{"formula": "orthorhombic WTi₂Si₆", "sg": "C222, no. 21", "xc": "PET-OMAD-S (machine-learned potential)", "shear modulus (Hill average) [GPa]": 117.0, "Young's modulus (Hill average) [GPa]": 282.8, "Poisson's ratio (Hill average)": 0.209, "longitudinal speed of sound in a polycrystal [km/s]": 7.224, "transverse speed of sound in a polycrystal [km/s]": 4.381, "elastic Debye temperature [K]": 604.3}
{"formula": "Sr3ZnO4", "sg": "Cmmm", "xc": "rigid-ion Morse (force field)", "remark": "doubtful: it relaxed to a cell whose proportions differ from the given one's by over 8%", "shear modulus (Hill average) [GPa]": 34.71, "Young's modulus (Hill average) [GPa]": 89.87, "Poisson's ratio (Hill average)": 0.294, "longitudinal speed of sound in a polycrystal [km/s]": 4.721, "transverse speed of sound in a polycrystal [km/s]": 2.548, "elastic Debye temperature [K]": 341.6}
{"formula": "tetragonal CsBaCl₃", "sg": "P4/mbm, no. 127", "xc": "PBEsol", "shear modulus (Hill average) [GPa]": 6.87, "Young's modulus (Hill average) [GPa]": 18.39, "elastic constant C11 [GPa]": 22.13, "elastic constant C12 [GPa]": 17.56, "elastic constant C13 [GPa]": 10.40, "elastic constant C33 [GPa]": 55.55}
{"formula": "tetragonal Cs₂Na₂SeIBr", "sg": "I4mm, no. 107", "xc": "PBEsol", "shear modulus (Hill average) [GPa]": 3.98, "Young's modulus (Hill average) [GPa]": 10.20, "elastic constant C11 [GPa]": 26.02, "elastic constant C12 [GPa]": 6.56, "elastic constant C13 [GPa]": 5.06}
{"formula": "hexagonal Ti₂NbAlC₂", "sg": "P6₃mc, no. 186", "xc": "PET-OMat-S (machine-learned potential)", "shear modulus (Hill average) [GPa]": 122.1, "Young's modulus (Hill average) [GPa]": 294.5, "elastic constant C11 [GPa]": 333.8, "elastic constant C12 [GPa]": 88.22, "elastic constant C13 [GPa]": 88.30, "elastic constant C33 [GPa]": 308.1}
{"formula": "trigonal Ga₅AlP₂Sb₄", "sg": "P3m1, no. 156", "xc": "HSE06", "shear modulus (Hill average) [GPa]": 37.94, "Young's modulus (Hill average) [GPa]": 94.32, "elastic constant C11 [GPa]": 114.6, "elastic constant C12 [GPa]": 35.41, "elastic constant C13 [GPa]": 29.90, "elastic constant C33 [GPa]": 131.4}
{"formula": "trigonal Na₂BaS₂", "sg": "P3̄m1, no. 164", "xc": "PET-MAD-S 1.6 (machine-learned potential)", "shear modulus (Hill average) [GPa]": 23.08, "Young's modulus (Hill average) [GPa]": 57.46, "elastic constant C11 [GPa]": 67.08, "elastic constant C12 [GPa]": 21.84, "elastic constant C13 [GPa]": 24.36, "elastic constant C33 [GPa]": 62.73}
{"formula": "orthorhombic Sr₂PtAuZn₂Si₄", "sg": "C222, no. 21", "xc": "PET-OMat-S (machine-learned potential)", "shear modulus (Hill average) [GPa]": 43.43, "Young's modulus (Hill average) [GPa]": 110.4, "highest zone-centre vibration of the computed cell [cm⁻¹]": 368.7, "energy of mixing from SrAuZnSi2 and SrPtZnSi2 in the I-4m2 structure [meV/atom]": -3.810, "Poisson's ratio (Hill average)": 0.272, "longitudinal speed of sound in a polycrystal [km/s]": 4.438}
{"formula": "tetragonal AgGaSe₂", "sg": "P4₂/m, no. 84", "xc": "PBEsol", "shear modulus (Hill average) [GPa]": 3.30, "Young's modulus (Hill average) [GPa]": 8.70, "elastic constant C11 [GPa]": 12.80, "elastic constant C12 [GPa]": 1.60, "elastic constant C13 [GPa]": 3.26}
{"formula": "hexagonal HgScAu₂Si₂", "sg": "P6̄m2, no. 187", "xc": "PET-OMAD-S (machine-learned potential)", "shear modulus (Hill average) [GPa]": 37.74, "Young's modulus (Hill average) [GPa]": 100.8, "elastic constant C11 [GPa]": 185.5, "elastic constant C12 [GPa]": 87.33, "elastic constant C13 [GPa]": 66.27, "elastic constant C33 [GPa]": 131.7}
{"formula": "trigonal Th₂As₂Se", "sg": "P3̄m1, no. 164", "xc": "SevenNet-0 (machine-learned potential)", "shear modulus (Hill average) [GPa]": 14.70, "Young's modulus (Hill average) [GPa]": 41.72, "elastic constant C11 [GPa]": 98.93, "elastic constant C12 [GPa]": 83.54, "elastic constant C13 [GPa]": 61.71, "elastic constant C33 [GPa]": 167.4}
{"formula": "monoclinic ordered Mg₀.₂₅Cd₀.₇₅Te₀.₇₅S₀.₂₅", "sg": "Cm, no. 8", "xc": "PET-MAD-S 1.6 (machine-learned potential)", "shear modulus (Hill average) [GPa]": 14.48, "Young's modulus (Hill average) [GPa]": 38.95, "highest zone-centre vibration of the computed cell [cm⁻¹]": 316.5, "energy of mixing from MgCd3Te4 and MgCd3S4 in the I-42m structure [meV/atom]": 19.46, "Poisson's ratio (Hill average)": 0.345, "longitudinal speed of sound in a polycrystal [km/s]": 3.482}
{"formula": "orthorhombic CaLaPdZn₂", "sg": "Imm2, no. 44", "xc": "SevenNet-l3i5 (machine-learned potential)", "shear modulus (Hill average) [GPa]": 18.34, "Young's modulus (Hill average) [GPa]": 49.28, "Poisson's ratio (Hill average)": 0.344, "longitudinal speed of sound in a polycrystal [km/s]": 3.584, "transverse speed of sound in a polycrystal [km/s]": 1.749, "elastic Debye temperature [K]": 205.5}
{"formula": "orthorhombic ordered AlAs₀.₂₅Sb₀.₇₅", "sg": "Pmm2, no. 25", "xc": "LDA", "shear modulus (Hill average) [GPa]": 34.43, "Young's modulus (Hill average) [GPa]": 86.74, "Poisson's ratio (Hill average)": 0.260, "Vickers hardness (empirical estimate) [GPa]": 5.200, "longitudinal speed of sound in a polycrystal [km/s]": 4.994}
{"formula": "rhombohedral Sr₂PtPd₃", "sg": "R3̄m, no. 166", "xc": "PET-MAD-S 1.6 (machine-learned potential)", "shear modulus (Hill average) [GPa]": 36.06, "Young's modulus (Hill average) [GPa]": 95.68, "elastic constant C11 [GPa]": 142.3, "elastic constant C12 [GPa]": 68.12, "elastic constant C13 [GPa]": 61.08, "elastic constant C33 [GPa]": 163.8}
{"formula": "orthorhombic Ir₃Zn", "sg": "Cmmm, no. 65", "xc": "PET-MAD-S 1.6 (machine-learned potential)", "shear modulus (Hill average) [GPa]": 119.9, "Young's modulus (Hill average) [GPa]": 309.6, "Poisson's ratio (Hill average)": 0.291, "longitudinal speed of sound in a polycrystal [km/s]": 4.638, "transverse speed of sound in a polycrystal [km/s]": 2.517, "elastic Debye temperature [K]": 346.2}
{"formula": "monoclinic Sr₂MgPbS₄", "sg": "P2/m, no. 10", "xc": "PET-OMAD-S (machine-learned potential)", "shear modulus (Hill average) [GPa]": 31.01, "Young's modulus (Hill average) [GPa]": 78.78, "Poisson's ratio (Hill average)": 0.270, "longitudinal speed of sound in a polycrystal [km/s]": 4.634, "transverse speed of sound in a polycrystal [km/s]": 2.601, "elastic Debye temperature [K]": 297.8}
{"formula": "CdMg3S3Se", "sg": "Pmm2", "xc": "WC", "shear modulus (Hill average) [GPa]": 16.28, "Young's modulus (Hill average) [GPa]": 44.59, "Poisson's ratio (Hill average)": 0.369, "longitudinal speed of sound in a polycrystal [km/s]": 5.050, "transverse speed of sound in a polycrystal [km/s]": 2.299}
{"formula": "orthorhombic ordered Na₂AuP₀.₅Sb₀.₅", "sg": "Amm2, no. 38", "xc": "PBEsol", "shear modulus (Hill average) [GPa]": 15.99, "Young's modulus (Hill average) [GPa]": 41.04, "Poisson's ratio (Hill average)": 0.283, "longitudinal speed of sound in a polycrystal [km/s]": 3.041, "transverse speed of sound in a polycrystal [km/s]": 1.673}
{"formula": "monoclinic ordered In₀.₆₂₅Al₀.₃₇₅Sb", "sg": "Cm, no. 8", "xc": "PBEsol", "shear modulus (Hill average) [GPa]": 23.60, "Young's modulus (Hill average) [GPa]": 60.53, "Poisson's ratio (Hill average)": 0.283, "Vickers hardness (empirical estimate) [GPa]": 3.563, "longitudinal speed of sound in a polycrystal [km/s]": 3.865}
{"formula": "tetragonal Ag₂HgGeSe₄", "sg": "I4̄, no. 82", "xc": "MACE-MPA-0 (machine-learned potential)", "shear modulus (Hill average) [GPa]": 11.15, "Young's modulus (Hill average) [GPa]": 30.69, "elastic constant C11 [GPa]": 53.42, "elastic constant C12 [GPa]": 38.63, "elastic constant C13 [GPa]": 36.65, "elastic constant C33 [GPa]": 44.59}
{"formula": "tetragonal TiVCo₂As₂", "sg": "P4̄m2, no. 115", "xc": "PET-OMat-S (machine-learned potential)", "shear modulus (Hill average) [GPa]": 78.53, "Young's modulus (Hill average) [GPa]": 199.7, "elastic constant C11 [GPa]": 254.8, "elastic constant C12 [GPa]": 85.93, "elastic constant C13 [GPa]": 96.63, "elastic constant C33 [GPa]": 241.7}
{"formula": "rhombohedral Lu₂SnN", "sg": "R3̄m, no. 166", "xc": "SevenNet-l3i5 (machine-learned potential)", "shear modulus (Hill average) [GPa]": 49.88, "Young's modulus (Hill average) [GPa]": 132.7, "elastic constant C11 [GPa]": 188.4, "elastic constant C12 [GPa]": 95.08, "elastic constant C13 [GPa]": 98.71, "elastic constant C33 [GPa]": 216.7}
{"formula": "W2P3", "sg": "P-6m2", "xc": "PET-MAD-S 1.6 (machine-learned potential)", "shear modulus (Hill average) [GPa]": 110.5, "Young's modulus (Hill average) [GPa]": 277.4, "elastic constant C11 [GPa]": 290.9, "elastic constant C12 [GPa]": 76.70, "elastic constant C13 [GPa]": 147.0, "elastic constant C33 [GPa]": 462.8}
{"formula": "monoclinic SrCa₂PbTe₂Se₂", "sg": "P2/m, no. 10", "xc": "PET-MAD-S 1.6 (machine-learned potential)", "shear modulus (Hill average) [GPa]": 26.70, "Young's modulus (Hill average) [GPa]": 66.29, "highest zone-centre vibration of the computed cell [cm⁻¹]": 227.2, "energy of mixing from SrCa2PbTe4 and SrCa2PbSe4 in the P2/m structure [meV/atom]": 47.39, "Poisson's ratio (Hill average)": 0.241, "longitudinal speed of sound in a polycrystal [km/s]": 3.878}
{"formula": "monoclinic ordered In₀.₅Ga₀.₅Te₀.₂₅Se₀.₂₅S₀.₅", "sg": "Cm, no. 8", "xc": "PET-OMat-S+D3(BJ) (machine-learned potential)", "shear modulus (Hill average) [GPa]": 15.51, "Young's modulus (Hill average) [GPa]": 39.46, "highest zone-centre vibration of the computed cell [cm⁻¹]": 312.1, "energy of mixing from Ga4TeSeS2 and In4TeSeS2 in the Cm structure [meV/atom]": 6.561, "Poisson's ratio (Hill average)": 0.272}
{"formula": "MgPb2SnSe4", "sg": "C2/m", "xc": "PET-OMat-S (machine-learned potential)", "shear modulus (Hill average) [GPa]": 23.12, "Young's modulus (Hill average) [GPa]": 59.89, "Poisson's ratio (Hill average)": 0.295, "longitudinal speed of sound in a polycrystal [km/s]": 3.457, "transverse speed of sound in a polycrystal [km/s]": 1.863, "elastic Debye temperature [K]": 205.8}
{"formula": "tetragonal SrMgTiPt₂", "sg": "I4̄m2, no. 119", "xc": "PET-OMat-S (machine-learned potential)", "shear modulus (Hill average) [GPa]": 30.62, "Young's modulus (Hill average) [GPa]": 81.92, "elastic constant C11 [GPa]": 112.0, "elastic constant C12 [GPa]": 63.95, "elastic constant C13 [GPa]": 68.77, "elastic constant C33 [GPa]": 134.8}
{"formula": "tetragonal Ta₄Mo", "sg": "I4/m, no. 87", "xc": "PET-OMAD-S (machine-learned potential)", "shear modulus (Hill average) [GPa]": 51.87, "Young's modulus (Hill average) [GPa]": 142.7, "elastic constant C11 [GPa]": 255.9, "elastic constant C12 [GPa]": 163.3, "elastic constant C13 [GPa]": 149.7, "elastic constant C33 [GPa]": 275.9}
{"formula": "tetragonal InPO₄", "sg": "I4₁/amd, no. 141", "xc": "LDA", "shear modulus (Hill average) [GPa]": 66.91, "Young's modulus (Hill average) [GPa]": 177.8, "elastic constant C11 [GPa]": 277.9, "elastic constant C12 [GPa]": 52.59, "elastic constant C13 [GPa]": 141.4}
{"formula": "TaNi6Cu", "sg": "P-6m2", "xc": "PET-OMat-S (machine-learned potential)", "shear modulus (Hill average) [GPa]": 76.71, "Young's modulus (Hill average) [GPa]": 204.1, "elastic constant C11 [GPa]": 308.6, "elastic constant C12 [GPa]": 158.9, "elastic constant C13 [GPa]": 127.8, "elastic constant C33 [GPa]": 355.4}
{"formula": "LiZnN", "sg": "F-43m", "xc": "PBEsol", "shear modulus (Hill average) [GPa]": 93.01, "Young's modulus (Hill average) [GPa]": 224.0, "elastic constant C11 [GPa]": 291.5, "elastic constant C12 [GPa]": 43.67, "elastic constant C44 [GPa]": 76.66}